## trigonal CoNiCl6 (cobalt nickel chloride) (space group P-31m)
rev-vdW-DF2 results
near-E_F spin polarization: 53.38 %
largest single-site spin moment (m_max): 0.735 μB

## orthorhombic Ag-Au-Sn compound AgAu2Sn (space group Cmc21)
DFT (r2SCAN) results
volume: 20.0 A^3/atom

## tetragonal La5PSb4 (space group I4/mmm), +1.2% equibiaxial strain in (001)
PET-OMat-S (machine-learned potential) results
elastic strain energy: 3.970 meV per atom
mean in-plane stress σ_∥ (positive = tensile): 1.526 GPa

## orthorhombic Hf3NbCN3 (space group Amm2)
DFT-PBEsol results
volume: 11.4 A^3/atom

## rhombohedral ScBiS3 (scandium bismuth sulfide) (space group R3c), -2% equibiaxial strain in (0001)
DFT (r2SCAN) results
effective mass of electrons: 0.67 m0

## monoclinic W-Cu-Ag-Ga compound W4CuAgGa2 (space group Pm)
DFT (r2SCAN) results
volume: 15.5 A^3/atom

## tetragonal Cr-Fe-Pt compound CrFePt6 (space group P4/mmm), +0.8% equibiaxial strain in (110)
DFT (r2SCAN) results
out-of-plane strain normal to (110): -0.964 %

## trigonal SnSeS (space group P3m1)
r2SCAN+D3(BJ) results
length of lattice vector a: 3.742 Å
lattice parameter c: 24.34 Å
density: 5.170 g/cc
mean nearest-neighbor separation: 2.633 Å